{"formula": "amorphous SiO2 surface bearing 4.1 OH groups per nm²", "case": "tetrakis(tert-butoxo)hafnium adsorbed on a full inhibitor layer of butylphosphonic acid (bound by BuPO3H2 + OH* → PC4H10O3* + H2O; 3.4 per nm²), surface cell area 1.45 nm²", "xc": "transition-state theory on ωB97M-V//r2SCAN+rVV10", "remark": "not checked against measurements; crowded by its periodic images; one patch of a glass that a learned potential made; the slab has a lower form; with estimated vibrations", "Arrhenius activation energy of molecular desorption (250 °C) [eV]": 0.96, "log10 of the rate constant of molecular desorption in s⁻¹ (150 °C)": 9.4, "log10 of the rate constant of molecular desorption in s⁻¹ (250 °C)": 11.6, "log10 of the rate constant of molecular desorption in s⁻¹ (350 °C)": 13.1}
{"formula": "H abstraction from Rh(acac)3* by the Rh(111) surface to form Rh(CH3C(O)CHC(CH2)O)(acac)2* and H*", "case": "acac: acetylacetonate", "xc": "rev-vdW-DF2", "remark": "this method missed its lab check", "activation barrier from the adsorbed reactant [eV]": 0.39, "energy of the transition state relative to the gas-phase reactant [eV]": -2.05}